| formula | symmetry | functional | E<sub>f</sub> [eV per atom] |
|---|---|---|---|
| Zr<sub>7</sub>Sc<sub>2</sub>N<sub>10</sub> | R-3m | r2SCAN meta-GGA | -1.87 |
| Au<sub>2</sub>PtBa<sub>2</sub> | C2/m | r2SCAN meta-GGA | -0.77 |
| Re<sub>2</sub>W<sub>4</sub>SrN<sub>9</sub> | Amm2 | r2SCAN meta-GGA | -0.53 |
| Sr<sub>8</sub>Ti<sub>7</sub>O<sub>24</sub> | Aea2 | r2SCAN+U | -3.25 |
| Mg31Zn8RuO40 | P4/m | r2SCAN meta-GGA | -2.62 |
| Zn<sub>3</sub>HgSi<sub>12</sub>P<sub>3</sub> | P-31m | r2SCAN+rVV10 | -0.05 |
| B<sub>2</sub>TeO<sub>6</sub> | R-3 | r2SCAN meta-GGA | -1.79 |
| Cr<sub>2</sub>PdO<sub>6</sub> | Cmmm | r2SCAN+U | -1.54 |
| Lu<sub>2</sub>LaO<sub>3</sub>N | Pnma | r2SCAN meta-GGA | -3.21 |
| Sr<sub>8</sub>O<sub>7</sub> | Fm-3m | r2SCAN+rVV10 | -2.78 |
| half-Heusler RuZrSb | - | r2SCAN meta-GGA | -0.66 |
| Ru<sub>3</sub>Hf<sub>5</sub> | P4/mmm | r2SCAN meta-GGA | -0.60 |